With PBEsol+U, we obtain for Eu$_2$O$_2$Se in P$\bar{3}$m1 an electronic density of states near the Fermi level (within about 0.2 eV) of 0.368 states/eV per atom, a spin polarization near the Fermi level of 93.91 % and a largest on-site spin moment of 5.942 Bohr magnetons.

Calculations on Mg$_2$SnSiO$_6$ in C2/m with rigid-ion Morse (force field) (remark: doubtful: the cell and its end members may not have kept one structure) yield an E$_{mix}$ (ref. MgSiO$_3$ and MgSnO$_3$, both Cmcm) of 27.19 meV/atom.